First-principles data

We ran DFT-r2SCAN on Bi2Ga2Y5 (Cmce, No. 64) and found that its calculated band gap is 0.00 eV.
We ran DFT-r2SCAN on Sc5TaC4 (C2/m) (along: 2 0 1) and found that its ideal tensile strength σ_ideal is 14.8 GPa and its tensile strain at maximum stress is 10 %.
When the (111) surface of GaPtNi2 (P4/mmm, No. 123) is calculated with DFT-r2SCAN (remark: on (111), O next to Ga and Ni, H to Ni and Pt), the E_ads(dissociated H2O, adjacent fragments, r2SCAN) is -0.21 eV.
When Bi4GeS7 (P-3m1) is calculated with r2SCAN+rVV10, the crystallographic density D_x is 6.26 g/cm³, the E_compound − E_competing phases is 55 meV atom⁻¹ and the atomization energy per atom is 3.36 eV atom⁻¹.
We ran PBE0 on AuAgF4 (I4/mcm, No. 140) and found that its net spin moment is 0.00 μB/atom.
We ran the study of adsorption in HSE06+D4 (starting from r2SCAN's structures) on the (10-10) surface of wurtzite GaAs and found that its adsorption energy of hydrogen from HSE06 with the D4 dispersion correction is 0.58 eV.
We ran DFT-r2SCAN on zinc-blende BeS (F-43m) and found that its crystallographic density D_x is 2.36 g/cm³, its E_compound − E_competing phases is -1222 meV atom⁻¹ and its atomization energy per atom is 4.60 eV atom⁻¹. Experimentally, it has a density of 2.36 g/cm³ (ZnS type) and a cohesive energy of 200 kcal/mol (four-coordinate structure).
When YCu2Ga2 (P4/nmm) is calculated with DFT-r2SCAN, the crystallographic density D_x is 7.03 g/cm³, the E_compound − E_competing phases is 1 meV atom⁻¹, the atomization energy per atom is 4.00 eV atom⁻¹ and the total density of states (TDOS) at E_F is 0.45 per eV per atom.
When Ga2Fe3Mn3 (P-4m2, No. 115) is calculated with DFT-r2SCAN, the elastic shear modulus is 42 GPa and the E-modulus is 113 GPa.
When Pt16WY15P16 (Fmm2, No. 42) is calculated with DFT-r2SCAN, the cell volume per atom is 18.7 Å3/atom.
When the (310) surface of Ta4NbW4 (I4/mmm) is calculated with DFT-r2SCAN, the workfunction is 4.01 eV.
We ran r2SCAN+rVV10 on Bi3TlCs4 (P2_1/c, No. 14) and found that its heat of formation is -0.46 eV atom⁻¹.
We ran DFT-r2SCAN on Sb3AsTe3 (R-3m, No. 166) and found that its calculated band gap is 0.00 eV.
We ran RPBE on the (100) surface of Ca2MgPd2 (Immm) (slab: large) and found that its adsorption energy of atomic oxygen at the GGA-RPBE level is -1.90 eV.
When the (10-14) surface of NdTlTe2 (R-3m, No. 166) is calculated with r2SCAN+rVV10, the surface energy σ is 0.42 J m⁻².
We ran DFT-r2SCAN on RuZnO4 (I-4, No. 82) and found that its crystallographic density D_x is 3.33 g/cm³, its E_compound − E_competing phases is 204 meV atom⁻¹ and its atomization energy per atom is 4.15 eV atom⁻¹.
When BiTmTe3 (P2_1/m, No. 11) is calculated with r2SCAN+D4 (remark: 4f levels left out), the calculated difference between the minimum direct gap and the fundamental band gap of the freestanding monolayer is 0.07 eV, the IP of the freestanding monolayer is 5.81 eV, the work function difference ΔΦ between the two faces of a free-standing layer is 0.00 eV, the calculated band gap increase from bulk to freestanding monolayer is 0.27 eV and the layer exfoliation energy is 13.6 meV/Å^2.
When perovskite ErLaO3 is calculated with DFT-r2SCAN, the crystallographic density D_x is 7.89 g/cm³ and the E_compound − E_competing phases is 4 meV atom⁻¹.
We ran the study of a defect (r2SCAN, against HSE06's band edges) on Li in an interstitial position in c-In2O3 and found that its defect formation enthalpy at mid-gap E_F under the growth conditions most favourable to the defect is -0.76 eV and its ΔE_f of the interstitial (E_F at mid-gap, μ of the pure element) is -2.40 eV.
When SnTi2O6 (P-31m, No. 162) is calculated with r2SCAN (on a learned potential's structures, which DFT didn't relax again where its forces were small, with any size correction from that potential's own relaxations), the activation energy for oxygen migration by the vacancy mechanism along the most favourable path is 1.25 eV.
We ran DFT (LDA) on the (121) surface of ζ-Fe2N-type V2C and found that its surface energy σ is 3.48 J m⁻².
We ran DFT-r2SCAN on PdSi15C16 (Cm) and found that its crystallographic density D_x is 3.54 g/cm³, its E_compound − E_competing phases is 182 meV atom⁻¹ and its atomization energy per atom is 6.24 eV atom⁻¹.
We ran r2SCAN+rVV10 on Ni2TaTe3 (P2_1/m, No. 11) and found that its elastic shear modulus is 20 GPa and its E-modulus is 51 GPa.
We ran DFT-r2SCAN on Ta4Nb3V (P4/mmm) and found that its heat of formation is 0.01 eV atom⁻¹.